Simulation summary

formula & space group & theory & remark & energy of the first plasmon for the polarisation of highest conductivity or averaged over polarisations [eV] \\
\hline
Na$_5$Sn & No. 216 & r2SCAN, for the best-conducting or the mean polarisation & above a zero of ε1 at 0.66 eV that is too damped to count & 8.29 \\